Compound & Space group & System & lab value & Theory & Remark & m$_{e}$* [m0] \\
\hline
MoSSe & P$\bar{6}$m2, no. 187 & [11$\bar{2}$0]–[1$\bar{1}$00] shear strain: +2.25% & - & PBE+rVV10L & - & 0.63 \\
AlCu$_{2}$InTe$_{4}$ & I$\bar{4}$, no. 82 & [110] axis strained uniaxially by +1.2% & - & PBEsol & - & 0.06 \\
germanium disulfide & P6$_{2}$22, no. 180 & - & - & LDA & - & 0.18 \\
ordered Sn$_{0.5}$Si$_{0.5}$O$_{2}$ & Pc, no. 7 & - & - & PBEsol & - & 0.58 \\
barium peroxide & Pnma, no. 62 & - & - & PBE & - & 0.95 \\
calcium magnesium metasilicate diopside & - & - & - & PBEsol & - & 0.43 \\
CdSSe$_{4}$Zn$_{4}$ & Imm2, no. 44 & - & - & PBE & - & 0.09 \\
LaO$_{12}$Pb$_{3}$Ta$_{3}$ & R3m, no. 160 & [0001] axis strained uniaxially by +2% & - & PBEsol & doubtful & 0.79 \\
zinc-blende ScN & F-43m & - & - & PBE & - & 0.84 \\
O$_{2}$SnZn & P4mm, no. 99 & - & - & PBE+D2 & - & 0.33 \\
Cd$_{2}$HgMg$_{2}$Te$_{6}$Zn & C2, no. 5 & biaxially strained by +0.5% in the (100) plane & - & PBE+D3(BJ) & - & 0.07 \\
β-quartz silica & - & +1.5% equibiaxial strain in (10$\bar{1}$0), other strain components zero & SiO2 (amorphous): electron mass 0.5 m_e (film, tunnelling effective mass, thermally grown thin oxide, Fowler-Nordheim tunnelling) & PBE+D3(BJ) & - & 0.52 \\
ScNbO4 & P-4m2 & - & - & LDA & doubtful & 0.58 \\
Ca$_{8}$CdMgSe$_{10}$ & P3m1, no. 156 & - & - & r2SCAN & - & 0.46 \\
spinel germanium nitride & - & - & - & PBE & - & 0.18 \\
Al$_{3}$Cd$_{2}$InO$_{8}$ & Cm, no. 8 & +4.5% equibiaxial strain in (001), other strain components zero & - & PBEsol & - & 0.21 \\